| crystal | space group | theory | remark | enthalpy of mixing ΔH$_{mix}$ from the I$\bar{4}$m2 end members BaRuIrAs$_2$ and BaNiIrAs$_2$ [meV/atom] |
|---|---|---|---|---|
| Ba3NiRu2Ir3As6 | F222 | SOGGA | doubtful: it includes the strain energy of another functional's geometry | -2.261 |